Simulation summary

With RPBE, we obtain for a single Zn adatom at a triangular-microfacet step edge (B step) on the (111) face of Rh (remark: the same calculation in r2SCAN+rVV10 missed its lab check on barriers) a hopping barrier on the upper terrace of 0.087 eV, a hopping barrier along the step's foot of 0.282 eV, a barrier for descending the step by a hop, from its upper edge of 0.299 eV, a Ehrlich-Schwoebel barrier by a hop (descent saddle less terrace saddle) of 0.218 eV, a barrier for descending the step by exchange, from its upper edge of 0.622 eV and a Ehrlich-Schwoebel barrier by exchange (descent saddle less terrace saddle) of 0.541 eV.

With RPBE//rev-vdW-DF2, we obtain for Al(acac) adsorbed on Al/Cu-terminated η2-CuAl(001) (axes b < c < a) (acac: acetylacetonate) (remark: the same calculation in rev-vdW-DF2 missed its lab check) a formation energy (against Al(s), CH4(g), H2O(g) and H2(g)) of 4.95 eV.

Calculations on a surface Hf atom (bonded to 6 O, and to O of the adsorbate; 1.1 Å below the adsorbate-free surface's top heavy atom) beside the adsorbed product of the step O-HfCl3* + H2O → O-HfCl2(OH)* + HCl (earlier: HfCl4 binds at O-H and loses Cl as HCl) on hydroxylated monoclinic HfO$_{2}$(001) surface (7.6 bridging OH/nm²) (0.95 nm⁻² coverage) with r2SCAN on r2SCAN+rVV10 geometries (remark: the product may have lower forms) yield a Bader charge of Hf (ground state) of 2.68 e and a Bader charge of Hf (with the core hole, counting its charge) of 2.83 e.

Calculations on an AbC AcB-stacked antiparallel heterobilayer of MgBr$_{2}$ on ZrSe$_{2}$ (stacking order: bottom → top, anions: uppercase, in-plane lattices: strained to match) with rev-vdW-DF2 with spin-orbit coupling (remark: not checked against measurements) yield a valence band maximum relative to the vacuum above (at Γ) of -5.505 eV, a share of the valence band maximum on layer 1 from the bottom of 100 %, a share of the valence band maximum on layer 2 from the bottom of 0.00 %, a conduction band minimum relative to the vacuum above (at M) of -5.173 eV, a share of the conduction band minimum on layer 1 from the bottom of 100 % and a share of the conduction band minimum on layer 2 from the bottom of 0.00 %.

Calculations on an interstitial titanium atom in cubic scandia (Ia-3) with DD-RSH-CAM yield a distance from the Ti atom to its nearest neighbour, O (charge -2) of 2.21 Å.

With transition-state theory on rev-vdW-DF2//r2SCAN+rVV10, we obtain for the etch step HF(g) → F (on 1 Zr) + H (on 1 O) (HF splitting its H-F bond, starting over Zr and O) on hydroxylated monoclinic ZrO2(-111), with 2.3 terminal OH, 2.3 bridging OH and 2.3 H2O per nm² (1.33 nm² cell) (remark: not checked against measurements) a log10 of the rate constant of crossing the barrier in s⁻¹ (from the adsorbed state, 25 °C) of 11.6, a log10 of the rate constant of crossing the barrier in s⁻¹ (from the adsorbed state, 250 °C) of 12.0 and a log10 of the rate constant of crossing the barrier in s⁻¹ (from the adsorbed state, 600 °C) of 12.2.

Calculations on an O atom (bonded to 1 In and 2 Ga; 2.40 Å from the defect) at interstitial H (charge -1; as H on metal; nearest metals In at 1.7 Å, Ga at 2.6 Å, In at 2.7 Å, Ga at 2.8 Å and Zn at 2.8 Å) in a-InGaZnO (In:Ga:Zn = 1:4:1) with LAK on r2SCAN geometries (remark: such values missed their lab check; a learned potential made the glass; usually not the lowest form at this charge) yield a quadrupole coupling C_Q of ¹⁷O of 5.29 MHz.

Calculations on vanadium replacing aluminum in InAl$_{7}$N$_{8}$ (Cm) (chemically ordered alloy, 4b site, 4 N neighbors, mean bond length 1.90 Å) with G0W0@r2SCAN + r2SCAN relaxation energies (remark: less sure for a partly filled d or f shell; the host's gap may be too narrow; not converged with the cell's size; not checked against measurements) yield a transition level above valence band (+2/+1) of 1.71 eV.